Calculations on the point defect V_Ta[0] in Ti₄TaGe₃ in I4/mcm (32 atoms/cell) with r2SCAN yield a D(E) averaged from about 0.4 eV below to about 0.4 eV above E_F of 0.782 states/eV per atom.